First-principles data

When Np1 Rb3 Se6 U2 in C2/m is calculated with r2SCAN+rVV10, the theoretical E_gap is 0.37 eV.
We ran hybrid DFT (HSE06) on At1 Fr3 O6 Rb2 in C2/m and found that its theoretical E_gap is 2.38 eV.
We ran hybrid DFT (HSE06) on C1 Ni1 Ti1 in P-62m and found that its theoretical E_gap is 0.00 eV.
We ran hybrid DFT (HSE06) on Zn2Ti3O8 in C2/m and found that its theoretical E_gap is 3.93 eV.